Computed values

When Sn2Ni8Sb (Immm, no. 71) is calculated with N12, the density of states within about 0.4 eV of the Fermi level is 0.746 states/eV per atom.
When a Se-for-Te substitution (site 3 of 3) in Hf4S5Te3 (Pm, no. 6) (1/6 substitution) is calculated with r²SCAN+D3(BJ) (remark: doubtful), the density of states within about 0.4 eV of the Fermi level is 0.127 states/eV per atom.
We ran OFR2 on Pd2SrP4 (I4/mmm, no. 139) and found that its density of states within about 0.4 eV of the Fermi level is 0.228 states/eV per atom.
We ran DFT (LDA) on an In-for-Si substitution (next to 6 Pd and 3 Sc) in Pd4HfScSi2 (Amm2, no. 38) (1/8 substitution) and found that its density of states within about 0.4 eV of the Fermi level is 0.478 states/eV per atom.